Computed values

As measured, Fe3O4 (magnetite, Fd-3m) at ambient pressure has a saturation moment per atom of 0.586 μB (0 K). When magnetite (iron(II,III) oxide) (under 5 GPa pressure) is calculated with DFT (r2SCAN) (remark: doubtful: the run may have ended in a false, metastable or unconverged electronic or spin state), the magnetization M is 2.00 μB per atom.